Computed values

We ran HSE06 on Ag on the Zn site (AgZn) in zinc(II) oxide (ZnO) (charge +1, spin 1, about Cs symmetry, nucleus: Zn with 4 O at 1.95 to 1.99 Å, 3.17 Å from the atom with the most spin, mean of 2 alike) and found that its eQV_zz/h (⁶⁷Zn) is 7.91 MHz, its asymmetry parameter η is 0.57, its Voronoi spin population of the atom is 0.006 electrons, its s contribution to the site's PAW-sphere spin magnetisation is -0.002 electrons, its integrated p spin density inside the atomic PAW sphere is -0.001 electrons and its integrated d spin density inside the atomic PAW sphere is 0.009 electrons.